Computed values

Q: What does HSE06 give for Sn_Ge in free-standing puckered monolayer GeS (remark: such sites, shapes and spins missed their lab check)?
A: The Bader charge on Sn (q = -1) is 0.87 e.

Q: What does r2SCAN+rVV10 give for a top Sn atom (originally bonded to 6 F) carrying 3 NH2 (the surface has 3 F fewer) on (001) surface of SnF4 (1.65 nm² cell)?
A: The Bader charge of the Sn atom is 2.59 e, the total Bader charge on the ligands is -1.29 e, the Sn atom outward displacement is 0.27 angstrom, the length of the shortest bond between Sn and a surface atom is 2.12 angstrom and the remaining back-bond count of the Sn atom to the surface is 1.